Computed values

| compound | system | functional | Bi–N(ligand amine) distance (mean) [Å] | average bismuth–hydroxide bond distance [Å] | ⟨r(Bi–OH2)⟩ [Å] | number of solute–H···OH₂ hydrogen bonds to the outer waters | hydrogen-bond number N_HB (donor: outer waters, acceptor: solute) |
|---|---|---|---|---|---|---|---|
| [Bi(C2H8N2)(OH)(H2O)4]²⁺ dissolved in water | pentagonal bipyramidal, singlet, ligand bound by 2 amine N; ligand, in any protonation state: ethylenediamine | B3LYP-D4/C-PCM with 12 explicit outer waters | 2.444 | 2.197 | 2.695 | 11 | 5 |